Computed values

At the rev-vdW-DF2 level, the reaction Ru(CH2CHCHCH2)(CO)3* → Ru(CH2CHCHCH2)(CO)2* + CO* on Ru(0001) precovered with 10.1 O per nm² (1.59 nm² cell) (remark: this method missed its lab check on clean surfaces' barriers; the barrier may be too high, as the path starts above the reactants' lowest state; the saddle has no imaginary mode on a rigid slab; it binds differently on the clean surface) shows an energy of the transition state less that on the clean surface, both relative to the gas of 2.43 eV.
At the r2SCAN+rVV10//rev-vdW-DF2 level, the reaction Ir(cod)(Cp)* → Ir(Cp)* + cod* on Ir(111) precovered with 5.6 NH per nm² (1.61 nm² cell, cod: 1,5-cyclooctadiene) (remark: the same calculation in rev-vdW-DF2 missed its lab check on clean surfaces' barriers; the layer has a lower arrangement that the search missed; the search may have missed a lower arrangement of the layer; DFT didn't follow the whole path; it binds differently on the clean surface; the clean surface's value is doubtful) shows an energy of the transition state less that on the clean surface, both relative to the gas of 0.90 eV.
According to optB88-vdW//rev-vdW-DF2, the reaction MoCp(CO)2(NO)* → Mo(CO)2(NO)* + (Cp)* on Mo(321) precovered with 6.6 CO per nm² (1.67 nm² cell) (remark: the same calculation in rev-vdW-DF2 missed its lab check on clean surfaces' barriers; the layer rearranges into a higher form than its reference, and a lower one may exist; only an estimate, as no saddle converged; the clean surface's value is doubtful) has an energy of the transition state less that on the clean surface, both relative to the gas of 3.58 eV.
At the RPBE//rev-vdW-DF2 level, the reaction Rh(EtCp)(chd)* → Rh(cyclo[CH2CHCHCHCHCH])(EtCp)* + H* on Rh(211) precovered with 7.9 NH per nm² (1.78 nm² cell, chd: 1,3-cyclohexadiene) (remark: it binds differently on the clean surface) shows an energy of the transition state less that on the clean surface, both relative to the gas of 2.06 eV.